According to AM05, the neutral v$_{\mathrm{Mn}}$ defect (next to 4 Nb and 4 Ta) in TaNb$_2$Mn$_3$ (space group P4/mmm, #123) (24-atom cell) has a density of states within about 0.4 eV of the Fermi level of 0.564 states/eV per atom.

According to r²SCAN+SOC, Au substituting for Cu in Pd6CuAs (space group C2/m) (1 in 4) has a density of states within about 0.4 eV of the Fermi level of 0.725 states/eV per atom.

At the MVS level, an UPt$_3$(10$\bar{1}$0) slab (space group P6$_3$/mmc, #194) (9.8 Å film) shows a density of states within about 0.2 eV of the Fermi level of 0.622 states/eV per atom, a spin polarisation near the Fermi level of 24.01 % and a largest spin moment on one atom of 2.422 μB.

According to HSE06 hybrid DFT, the neutral Al$_{\mathrm{i}}$ defect in Ga$_3$Al$_3$As$_4$Sb$_2$ (space group Pmm2, #25) (24-atom cell, from the pure elements) (remark: doubtful: it includes the strain energy of another functional's geometry) has a defect formation energy of 3.0 eV.

According to PET-OMat-S (machine-learned potential), WIr$_5$Al$_4$ (space group P4/mmm, #123) has an energy of formation of -0.8 eV per atom.

According to SG4, LaTeO$_4$F (space group C2/m, #12) (remark: doubtful) has a hole mass (harmonic mean over directions) of 4.344 m_e.

According to TM, MoCr$_2$ (space group P6$_3$/mmc, #194) has a density of states within about 0.4 eV of the Fermi level of 1.302 states/eV per atom.

At the r2SCAN meta-GGA level, the Zr$_{\mathrm{Ti}}$ defect (3-fold site) in Ti$_4$W$_4$C$_5$ (space group R3m, #160) (1 in 8) shows a substitution energy of 0.4 eV.

Measurements on MgTiO3 (R-3) find a band gap of 3.7 eV (geikielite). According to r2SCAN meta-GGA, geikielite (magnesium titanate) has a theoretical widest gap near the Fermi level of 4.058 eV and a theoretical gap between filled and empty levels of 4.058 eV.

According to rVV10, a 2D sheet of boron monoselenide (space group P$\bar{3}$m1, #164) (1 layer) has an electron affinity of 2.9 eV.

At the r2SCAN meta-GGA level, the Al$_{\mathrm{C}}$ defect in rubidium carbodiimide (space group C2/m, #12) (1 in 7) shows a theoretical widest gap near the Fermi level of 1.972 eV and a theoretical gap between filled and empty levels of 0.433 eV.

At the vdW-DF level, the Cu$_{\mathrm{Sn}}$ defect in cassiterite (tin dioxide) (1 in 8) (remark: doubtful: the moment doesn't fit the electron count, so bands are partly filled on this k-mesh) shows a theoretical gap between filled and empty levels of 0.000 eV.

At the SevenNet-0 (machine-learned potential) level, Cd$_4$HfSn$_3$O$_{12}$ (space group P$\bar{1}$, #2) shows a bulk modulus of 165 GPa.

At the SevenNet-0 (machine-learned potential) level, the Mo$_{\mathrm{Ge}}$ defect in L12 Ni$_3$Ge (space group Pm$\bar{3}$m, #221) (1 in 8) shows a substitution energy of 0.7 eV.

At the PET-OMat-S (machine-learned potential) level, LiScAuAl (space group F-43m) shows a volume of 17 Å³ per atom.

According to DFT (PBEsol), the Cl$_{\mathrm{O}}$ defect (site 1 of 3) in huntite-type TbAl$_3$B$_4$O$_{12}$ (1 in 24) has a theoretical widest gap near the Fermi level of 2.826 eV and a theoretical gap between filled and empty levels of 0.000 eV.

According to r2SCAN meta-GGA, the Nb$_{\mathrm{Ni}}$ defect in nickel orthosilicate (space group Fd$\bar{3}$m, #227) (1 in 8) (remark: doubtful: the moment doesn't fit the electron count, so bands are partly filled on this k-mesh) has a net spin moment of the cell of 13.12 μB and a largest spin moment on one atom of 1.652 μB.

According to DFT-LDA, Fe5Al3 (space group Cmmm) has a net moment of 0.4 μB per atom.

At the r²SCAN+D3(BJ) level, the Sb$_{\mathrm{As}}$ defect (site 1 of 2) in Y$_8$SiAs$_4$S$_3$ (space group R$\bar{3}$m, #166) (1 in 8) shows a substitution energy of 1.2 eV.

At the r²SCAN+SOC level, the (100) surface of Sc2RuZn4 (space group P4/nmm) (10.0 Å film) (remark: doubtful: it includes the strain energy of another functional's geometry) shows a surface energy of 1.6 J/m².

At the DFT (PBEsol) level, a BaNiGa$_2$(001) slab (space group Cmcm, #63) (14.1 Å film) shows a work function of 3.5 eV.

At the HISS level, a Ca$_6$S$_5$(010) slab (space group C2/m, #12) (17.9 Å film) shows a theoretical band gap of 1.2 eV.

According to DFT (PBEsol), the neutral v$_{\mathrm{Pt}}$ defect (site 5 of 5) in La$_2$Pt$_8$P (space group Cm, #8) (33-atom cell) has a density of states within about 0.4 eV of the Fermi level of 0.470 states/eV per atom.

According to DFT (PBEsol), YScPd2 (space group P4/mmm) has an energy of formation of -0.9 eV per atom.